r2SCAN on r2SCAN+rVV10 geometries predicts that HfS2 (P-3m1) with Ta on 11.1% of the Hf sites (1.7×10²¹ cm⁻³) (bulk layered crystal, periodic array of neutral dopants, at the undoped r2SCAN+rVV10 lattice, no spin-orbit coupling) (remark: not checked against measurements) has a doping-induced shift of the lowest majority-spin CBM sublevel of -0.329 eV, a spectral weight of the lowest sublevel of the split conduction band edge (majority spin) of 76 %, a dopant-induced energy shift of the second-lowest level arising from conduction-band-edge splitting in the majority-spin channel of 0.409 eV and a majority-spin weight of the second-lowest level split from the CBM of 22 %.
LC-ωPBE-D3(BJ)/SMD//B3LYP-D4 predicts that the aqueous oxidation of the Ge-H bond of GeH3-H by peracetic acid with HF (concerted oxidation pathway, 3 extra explicit waters, 1 mol L⁻¹ pre-associated etchant) (remark: this method missed its lab check; the change with temperature is unreliable; B3LYP-D4 and ωB97M-V disagree, so the saddle may be misplaced; ωB97M-V's barriers for Ge and SiGe are far above those from measured etch rates) has a log10(k_Eyring/s⁻¹) per bond at 80 °C with 1 mol/L pre-associated etchant of -11.3.
HSE06 predicts that the Hf–vacancy complex (Hf_Al–Va_Al) in α-Al2O3 (charge 0, spin 1, about C1 symmetry, nucleus: O with 3 Al at 1.87 to 1.93 Å, 3.26 Å from the atom with the most spin) has a smallest-magnitude principal value of the ¹⁷O hyperfine tensor of 36.1 MHz, a ¹⁷O principal hyperfine coupling constant (middle by magnitude) of 36.4 MHz, a ¹⁷O principal hyperfine coupling constant (largest in magnitude) of -148 MHz and a core correction A_1c to the ¹⁷O Fermi-contact hyperfine coupling of 51.4 MHz.
HSE06 predicts that an interstitial Pt atom in YAl3N4 (Cm) (chemically ordered alloy) (remark: this charge state isn't settled) has a nearest-neighbor Pt-N distance (charge state +4) of 2.17 angstrom, a nearest-neighbor Pt-N distance (charge state +2) of 1.86 angstrom, a nearest-neighbor Pt-N distance (charge state +1) of 1.89 angstrom, a nearest-neighbor Pt-N distance (charge state 0) of 1.96 angstrom and a nearest-neighbor Pt-Al distance (charge state -3) of 2.33 angstrom.
r2SCAN on HSE06 geometries predicts that a Co atom occupying a Si lattice site in zincblende SiGe (an ordered alloy, charge 0, spin 1/2, about C3v symmetry, nucleus: Ge with 1 Co at 2.35 Å and 3 Si at 2.40 Å, 2.35 Å from the atom with the most spin) (remark: may be spin-contaminated; the isotropic part lacks core polarization) has an isotropic hyperfine coupling A_iso of the ⁷³Ge nucleus of -33.8 MHz and a ⁷³Ge anisotropic hf coupling A_aniso (A∥ = A_iso + 2A_aniso) of -3.56 MHz.
r2SCAN+rVV10 predicts that BCl3 adsorbate on non-crystalline Ta2O5 with an areal density of 4.7 OH groups per nm² (molecular adsorption, coverage 0.79 nm⁻²) (remark: one small patch, and a learned potential made the glass; the surface is metastable, as it has a lower form) has a net Bader charge of the adsorbate of -0.01 e and an adsorption-induced change in vacuum level, ΔE_vac of 1.42 eV.
PBEsol gives the band of the skeletal bend at N bonded to two C, Ge and Hf (mixed with the skeletal bend at Ge bonded to three Ge and N; rock of CH3 bonded to C; the highest in wavenumber of 3 such; one mode per cell) at the reacting site after the step Hf(NEtMe)4 → Hf(NEtMe)3* + NEtMe* on p(2×2) asymmetric-dimer phase of bare Ge(100) (slab model with a cell area of 1.3 nm²) (remark: not checked against measurements; another conformer than in r2SCAN+rVV10; the product may have lower forms) an absolute IR intensity A per cell (E-field perpendicular to the surface) of 0.1 km/mol.
harmonic transition-state theory on r2SCAN+rVV10//rev-vdW-DF2 predicts that the cleavage of AlH(CH3)2Cl* into AlH(CH3)2* and Cl* on the Al/Cu-terminated (101) surface of θ-phase CuAl2 (remark: the same calculation in rev-vdW-DF2 missed its lab check on barriers; a bond is so stretched that an adsorbate may be little more than its pieces) has a log10 of the forward rate constant in s⁻¹ at 200 °C of 7.8, a log10 of the forward rate constant in s⁻¹ at 300 °C of 8.7 and a log10 of the forward rate constant in s⁻¹ at 400 °C of 9.3.
rev-vdW-DF2 predicts that an adlayer of HfCp on Hf/N-terminated HfN(100) (periodic surface cell of 1.54 square nanometres) (remark: not checked against measurements) has an E_f per adsorbate at 0.6 nm⁻² (average, referenced to Hf(s), CH4(g) and H2(g)) of 5.21 eV, an E_f per adsorbate at 2.6 nm⁻² (average, referenced to Hf(s), CH4(g) and H2(g)) of 3.94 eV, an E_f per adsorbate at 3.9 nm⁻² (average, referenced to Hf(s), CH4(g) and H2(g)) of 4.18 eV, an E_f per adsorbate at 4.5 nm⁻² (average, referenced to Hf(s), CH4(g) and H2(g)) of 4.39 eV and an E_f per adsorbate at 5.2 nm⁻² (average, referenced to Hf(s), CH4(g) and H2(g)) of 4.73 eV.
r2SCAN+rVV10 predicts that polar orthorhombic (Pca21) HfO2 with Ti on 6.25% of the cation sites (film orientation (001), biaxial strain +1%, one Hf30Ti2O64 SQS, switching path: uniform, via Pbcm, oxygen through the cation planes) (remark: not checked against measurements) has a ferroelectric switching barrier of 159.6 meV per formula unit, a ΔE between final and initial polarization states, E_final − E_initial, with dopants kept on their original sites of 0.1 meV per formula unit and a P_s = ΔP/2 along the c axis of 71.3 μC/cm².
r2SCAN on HSE06 geometries predicts that an oxygen divacancy (Va_O–Va_O) in zircon (ZrSiO4) (charge +1, spin 1/2, about C2v symmetry, nucleus: Zr with 6 O at 2.11 to 2.23 Å, 2.95 Å from the atom with the most spin) (remark: not checked against measurements) has a ⁹¹Zr quadrupole coupling constant C_Q of -40.3 MHz.
PBEsol on rescaled r2SCAN geometries predicts that an additional O atom in a-WSi2 (single model, transition state limiting the easiest long-range path, neighbours Si (1.71 Å), Si (1.97 Å), W (2.24 Å), ZPE not included) (remark: not checked against measurements; the glass itself settled at a saddle, which makes this unsure; for H in metallic glasses such barriers are mostly above the measured ones; a learned potential made the glass) has an activation energy for permeation per atom relative to triplet O2 gas of -0.65 eV.
rev-vdW-DF2//r2SCAN+rVV10 gives SiH3(NiPr2)/GaN(10-10), clean surface (coverage 1.01 per nm², reacted: split into SiC6H16N (on Ga and N) and H (on Ga), 1 Si-H bond opened) (remark: not checked against measurements; other products may be lower) an adsorption energy with surface reaction, referenced to the gas-phase molecule (exothermic negative) of -2.89 eV.
r2SCAN (VASP) gives Te substituting for N at an intrinsic stacking fault (ISF) on (111) in AlN (F-43m) (charge state +1, relative to its bulk site on the lower-energy side of the polar fault) (remark: not checked against measurements; uncertain by about 0.02 eV from the potential step across the fault) a relative energy of the site in a hexagonally stacked layer 0.3 Å from the fault centre towards the anion-terminated face of 0.617 eV, a site energy at 2.2 Å from the fault center toward the cation face (hexagonal stacking) of 0.080 eV, an E_site (cubic stacking, 2.8 Å from the fault midplane toward the anion face) of 0.572 eV, a segregation energy in a cubic-stacked layer 4.7 Å from the fault centre towards the cation face of -0.250 eV and a segregation energy in a cubic-stacked layer 12.3 Å from the fault centre towards the cation face of 0.006 eV.
RPBE//rev-vdW-DF2 predicts that the cleavage of one Cl atom from adsorbed SiCl2N(CH3)2 to form SiClN(CH3)2* and Cl* on the Sc/Si termination of ScSi(010) (axes chosen so that c < a < b) (remark: the saddle has no imaginary mode on a rigid slab) has an intrinsic activation energy of the surface step, from the adsorbed reactant of 0.01 eV.
HSE06 gives interstitial O near the interface of amorphous HfO2 on amorphous Al2O3 (4.4 Å into the amorphous HfO2 from interface 2, bonded to 1 Hf + 2 O at charge +2, bonded to 3 Hf at charge -2) (remark: one site in one model; this method missed its lab check) an effective Hubbard correlation energy U of the defect at charge +1 of 0.78 eV.
r²SCAN gives a Zn atom (bonded to 4 O; 3.07 Å from the defect) at an O vacancy holding one H (charge -1; as H on metal; the missing O was bonded to 1 In and 3 Zn; nearest metals Zn at 1.5 Å, Zn at 1.9 Å, In at 2.2 Å, Zn at 2.7 Å and Zn at 2.9 Å) in a-In-Zn-O (cation ratio In:Zn = 1:3) (remark: not checked against measurements; a learned potential made the glass; it may ionize in a larger cell; metals trap two of the electrons, and in HSE06 such forms are almost never as stable as charge +1; without the cell's charged background, about 0.2 eV higher per unit of positive charge; with the core hole its sign may differ) a Zn 1s BE shift (initial state only) vs. mean Zn BE of the defect-free film of -0.07 eV and an initial-state Zn 1s core-level shift (CLS) from the same atom's binding energy in the pristine structure of 0.01 eV.
B3LYP-D4/C-PCM with no outer waters predicts that [Ta(H3SiO4)2(OH)4]⁻ dissolved in water (octahedral, singlet, ligand bound by 2 O, protonated at O ×6; ligand, in any protonation state: silicate) has a distance between tantalum and the coordinating oxygen of the ligand of 2.003 angstrom, a shortest Ta–OH bond length of 1.959 angstrom and a Ta–OH bond length (max) of 2.032 angstrom.
r2SCAN with semicore states predicts that a Zn atom (bonded to 4 O at 1.95 to 2.04 Å) in a-Ga-Zn-O (cation ratio Ga:Zn = 1:2) (pristine, quenched model 7) (remark: such values missed their lab check; a learned potential made the glass) has a ⁶⁷Zn quadrupolar coupling constant C_Q of 21.9 MHz.
harmonic transition-state theory on optB88-vdW//rev-vdW-DF2 predicts that the elementary step SiH2I2(ads) → SiHI2(ads) + H(ads) on CsCl-structured RuSi(110) terminated by both Ru and Si, at a trimethylenemethane precoverage of 2.1 nm⁻² (0.97 nm² cell, tmm: trimethylenemethane) (remark: the same calculation in rev-vdW-DF2 missed its lab check on clean surfaces' barriers; the surface itself rearranges; the layer rearranges into a higher form than its reference, and a lower one may exist; the barrier may be too low, as DFT didn't follow the whole path) has a lg(k_rev/s⁻¹) at 300 °C, site-normalised, unit coverages of 3.0 and a common logarithm of the reaction probability per surface collision from the gas phase at 300 °C, layer blocking not included of 0.0.
r²SCAN gives a near-interface oxygen vacancy at the Al2O3/In0.5Ga0.5As(001) interface with cation termination (5.8 Å into the amorphous Al2O3 from interface 1, the upper cation-terminated (001) face of In0.5Ga0.5As against Al2O3, total charge 0, reaction: the O vacancy + H2 → 2 H on its cations) (remark: one path at one site in one model; the H2 is bound to the site; not checked against measurements) a forward energy barrier of 0.04 eV, a reverse reaction barrier of 2.00 eV and a ΔE = E_final − E_initial of -1.95 eV.
r²SCAN predicts that Rh(3 1 1) surface (Fm-3m) (16.0 Å thick slab, relaxed (1×1) surface, cleaved between atomic layers 1.15 Å apart, Rh atom 0.96 Å below the topmost atom) (remark: r2SCAN probably overstates the clean faces' magnetism) has an outward displacement from the ideal bulk position of 0.03 angstrom, a lateral atomic relaxation from the bulk-truncated position of 0.01 angstrom, a Bader effective charge Q of -0.01 e and a nearest-neighbor Rh-Rh distance of 2.6 angstrom.
ωB97M-V/SMD//B3LYP-D4 with no outer waters gives the aqueous conversion of [Hf(C3H2O4)(OH)(H2O)5]⁺ (square antiprismatic, singlet, ligand bound by 2 carboxyl O) to [Hf(C3H2O4)(OH)(H2O)3]⁺ (octahedral, singlet, ligand bound by 2 carboxyl O) (balanced by liquid water; ligand, in any protonation state: malonate) (remark: not checked against measurements) a ΔG° at 25 °C of -10.1 kJ/mol.
RPBE//rev-vdW-DF2 predicts that the reaction Mo(N(CH3)2)4* → Mo(CH3NCH2)(N(CH3)2)3* + H* on Si-terminated tetragonal MoSi2(112) precovered with 4.8 I per nm² (periodic surface cell of 1.65 square nanometres) (remark: the layer rearranges into a higher form than its reference, and a lower one may exist; it binds differently on the clean surface) has a transition-state destabilisation relative to the clean surface, both energies referenced to the gas (positive = less stable) of 0.86 eV.
r2SCAN+rVV10 with HSE06 band edges gives a Mn atom occupying an In lattice site in In3AlAs4 (P-43m) (alloy with ordered site occupancies, growth conditions best suited to forming the defect, μ_Mn − μ_Mn(elemental) = -1.04 eV, μ_In − μ_In(elemental) = -0.72 eV) (remark: not checked against measurements) a ΔE_f(q = +1) with the Fermi energy at the VBM of 1.26 eV, a ΔE_f(q = -1) with the Fermi energy at the VBM of 1.42 eV and an energy of defect formation with the Fermi level at the gap centre of 0.90 eV.
r2SCAN+rVV10 predicts that a C atom (bonded to 3 H and Al, and to Zr of the surface) of intact adsorbed AlMe2Cl on bare monoclinic ZrO2(-111) (coverage 0.75 per nm²) has a minimum C–H bond length of 1.09 angstrom, a length of the longest carbon–hydrogen bond of 1.10 angstrom, an internuclear distance of the carbon-aluminum bond of 2.01 angstrom, a length of the C-Zr bond to the substrate of 2.85 angstrom and a height z (z = 0 at the top heavy atom of the adsorbate-free surface) of 1.9 angstrom.
HSE06 gives Br on O's site in monoclinic HfO2 (P21/c) (charge 0, spin 1/2, on the O site with 3 Hf at a mean 2.08 Å, about C1 symmetry, nucleus: Br with 3 Hf at 2.49 to 2.68 Å and 4 O at 2.60 to 2.84 Å, part of the defect, 2.49 Å from the atom with the most spin) (remark: the isotropic part lacks core polarization) an A_iso(⁷⁹Br) of -18.9 MHz and an anisotropic ⁷⁹Br hyperfine constant b (A∥ = a + 2b) of -2.90 MHz.
DD-PBE0 on HSE06 geometries predicts that a N atom occupying an O lattice site in bixbyite In2O3 (charge +2, spin 1/2, about C1 symmetry, nucleus: O with 1 N at 1.39 Å and 2 In at 2.21 to 2.48 Å, 1.39 Å from the atom with the most spin) has an isotropic ¹⁷O hyperfine constant A_iso of -25.3 MHz, a ¹⁷O anisotropic HFCC A_aniso (A∥ = A_iso + 2A_aniso) of -46.7 MHz, a quadrupolar coupling constant χ of oxygen-17 of -10.8 MHz and a Voronoi atomic spin population ρ of 0.256 electrons.
rev-vdW-DF2 predicts that the reaction MoHCp(CO)3* → MoHCp(CO)2* + CO* on Mo(110) precovered with 9.1 NH per nm² (periodic surface cell of 1.75 square nanometres) (remark: this method missed its lab check on clean surfaces' barriers; the layer has a lower arrangement that the search missed) has a transition-state level on the energy profile, with the gas-phase reactant as zero of -3.99 eV and a transition-state destabilisation relative to the clean surface, both energies referenced to the gas (positive = less stable) of 1.45 eV.
one-shot HSE06 on r2SCAN+rVV10 orbitals and geometries gives an isolated ZnO(10-10) slab of 6 cation planes built from the P6_3mc wurtzite phase (2x1 cell, bare film, Mg-doped at 1 Zn sites, cell area 34 Å², dopants in the 2nd cation layer) (remark: not checked against measurements; the k-mesh can miss a band edge) an ionization energy of the surface near the dopants of 7.00 eV, an IP (far surface) of 7.00 eV, an electron affinity E_ea of the film face nearer the dopant atoms of 4.49 eV, a far-side electron affinity of 4.49 eV and a computed electronic band gap (counting any surface states) of 2.51 eV.
r²SCAN predicts that interstitial Ti in amorphous In2O3 (q = +4, average of the lowest-energy sites of the cells) (remark: a learned potential made the glass) has a Bader charge of Ti of 2.29 e and a spin moment of the whole cell (N↑ − N↓) of 0.0 μB.
RPBE on rescaled r2SCAN geometries gives I trapped at a vacancy of Ni in Ni3Si (Pm-3m) (remark: not checked against measurements; the lowest interstitial has a host atom off its site, which may take a high barrier to reach; the whole cell distorts with the interstitial, so it may depend much on the cell's size; the small cell strains the interstitial, raising its energy) a log10 of the vacancy concentration per host atom required to trap 50% of the I at 100 °C of -49.7, a log10 of the vacancy concentration per host atom required to trap 50% of the I at 400 °C of -27.2 and a log10 of the vacancy concentration per host atom required to trap 50% of the I at 800 °C of -16.7.